Computed values

Within HSE06, triclinic In4Ga2As3P3 [P1, No. 1] (remark: doubtful: it includes the strain energy of another functional's geometry) is found to have a ΔH_mix relative to In2GaP3 (Imm2) and In2GaAs3 (Imm2) of 9.026 meV atom⁻¹.